DFT results

Sc2Ge2O5 (space group P-3m1) by DFT-PBEsol => mean electron effective mass 0.57 m_e
Te2Se (space group P63mc), -1.5% uniaxial strain along [0001] by DFT (LDA) => mean electron effective mass 0.11 m_e
NaGeBiTe3 (space group P3m1) by DFT-PBEsol => mean electron effective mass 0.16 m_e
Ba3Sc2Bi4 (space group C2/m), -1.5% biaxial strain in the (100) plane by DFT (r2SCAN) => mean electron effective mass 1.74 m_e
GeBi4S7 (space group Cm) by r2SCAN+rVV10 => mean electron effective mass 0.22 m_e
CuPN2 (space group I-42d), (100)-plane biaxial strain: -0.8% by DFT-PBEsol => mean electron effective mass 0.42 m_e
Ca2TaN3 (space group C2/m) by DFT (r2SCAN) => mean electron effective mass 0.37 m_e
Li6TaBiO8 (space group Fmm2), -3% uniaxial strain along [010], other dimensions held by hybrid DFT (HSE06) => mean electron effective mass 1.11 m_e
LaSH (space group P-6m2), at 6 GPa by hybrid DFT (HSE06) => mean electron effective mass 0.33 m_e
BaLaNO (space group R3m), (0001)-plane biaxial strain: -2.4% by DFT-PBEsol => mean electron effective mass 0.69 m_e
Ba2AlNbO6 (space group Fm-3m) by mBEEF (remark: doubtful) => mean electron effective mass 1.12 m_e
Pb2SnS3 (space group Amm2), uniaxially strained by -1% along [001] by r2SCAN+rVV10 => mean electron effective mass 0.24 m_e